First-principles data

| Crystal | Symmetry | System | Theory | Remark | Result |
|---|---|---|---|---|---|
| monoclinic Zr3Co2Ga4 (110) | #12 | 14.9 Å film | DFT (LDA) | doubtful: it includes the strain energy of another functional's geometry | surface energy 2.06 J/m² |
| Sc5Pd4Au | P4/mmm | (110) surface, 9.2 Å film | HSE12 | - | calculated band gap 0.00 eV |
| tetragonal LaBiO2I2 | #99 | - | rev-vdW-DF2 | - | volume 25.5 Å³ per atom |
| rhombohedral boron monoselenide | #166 | atomically thin sheet, 1 layer | rev-vdW-DF2 | - | electron affinity 2.97 eV |
| hexagonal Hf3GaN2 | #194 | - | rMGGAC | - | density of states within about 0.4 eV of the Fermi level 0.328 states/eV per atom |
| rhombohedral Y2CS | #166 | v_{S}⁰, 28-atom cell, from the pure elements | vdW-DF3-opt2 | doubtful: it includes the strain energy of another functional's geometry | defect formation energy 4.84 eV |
| Sn4PtS2Se8 | P3m1 | neutral Se vacancy (site 7 of 8), 45-atom cell | r2SCAN+rVV10 | - | mean outward shift of the defect site's first shell of neighbours 0.050 Å; largest shift of a host atom 0.574 Å |
| Ba2AuCu | Amm2 | neutral Au vacancy, 24-atom cell | r2SCAN+D4 | - | density of states within about 0.4 eV of the Fermi level 0.749 states/eV per atom |
| Co3Al4 | R-3m | (10-11) surface, 10.2 Å film | PET-OMat-S (machine-learned potential) | - | surface energy 2.03 J/m² |
| rhombohedral Sr3La4O9 | #146 | Sr_{La}⁰ (site 2 of 4), 32-atom cell, from the pure elements | MACE-MPA-0 (machine-learned potential) | - | defect formation energy 2.53 eV |
| GeSi6C | R3m | - | optPBE-vdW | - | density of states within about 0.4 eV of the Fermi level 0.052 states/eV per atom |
| La3IrPt2 | C2/m | Pd substituting for Pt (site 2 of 2), 1 in 12 | DFT-PBEsol | - | density of states within about 0.4 eV of the Fermi level 0.592 states/eV per atom |
| Hf4SnC2Se | P-6m2 | (11-20) surface, 6.7 Å film | PET-OMat-S (machine-learned potential) | - | surface energy 1.96 J/m² |
| monoclinic MgIn2S2Te2 | #5 | - | DFT-PBEsol | - | mean electron mass 0.17 electron masses |
| monoclinic Y3Ga2Ge2 | #12 | - | DFT-HSE06 | - | density of states within about 0.4 eV of the Fermi level 0.414 states/eV per atom; shear modulus (Hill average) 53.36 GPa; Young's modulus (Hill average) 130.7 GPa; Poisson's ratio (Hill average) 0.225; longitudinal speed of sound in a polycrystal 5.044 km/s; transverse speed of sound in a polycrystal 3.006 km/s |
| Si7CGe6 | R3 | Ga substituting for Si (site 2 of 3), 1 in 14 | DFT (LDA) | doubtful: it includes the strain energy of another functional's geometry | substitution energy 0.34 eV |
| EuRu2As2 | - | (101)-oriented slab, about 8 Å thick | DFT-HSE06 | - | calculated band gap 0.00 eV |
| orthorhombic TiV5W6 (001) | #71 | 6.5 Å film | r2SCAN+SOC | - | density of states within about 0.2 eV of the Fermi level 1.050 states/eV per atom |
| monoclinic Cd3Hg2Se2Te3 | #8 | - | DFT-HSE06 | - | mean distance from Cd to its 4 nearest neighbours 2.788 Å |
| rhombohedral RhPtCu2 | #160 | - | DFT-PBEsol | - | elastic constant C13 137.8 GPa; elastic constant C33 354.2 GPa; elastic constant C44 57.46 GPa; Poisson's ratio (Hill average) 0.332; longitudinal speed of sound in a polycrystal 5.015 km/s; transverse speed of sound in a polycrystal 2.514 km/s |
| tetragonal Cu2PSe4 (101) | #121 | 4.8 Å film | optB86b-vdW | - | density of states within about 0.2 eV of the Fermi level 0.676 states/eV per atom |
| cubic Mg6SnO8 | #225 | Cu_{Mg}, 1 in 24 | DD-RSH-CAM | - | calculated widest gap near the Fermi level 7.431 eV; calculated gap between filled and empty levels 7.431 eV; net spin moment of the cell 1 μB; largest spin moment on one atom 0.896 μB |
| tetragonal Ni2CuIn (100) | #119 | 7.5 Å film | DFT-PBEsol | - | surface energy 1.76 J/m² |
| monoclinic ordered In0.625Al0.375Sb | #8 | v_{In}⁰ (site 4 of 5), 48-atom cell | DFT-HSE06 | - | calculated gap between filled and empty levels 0.000 eV; largest spin moment on one atom 0.107 μB |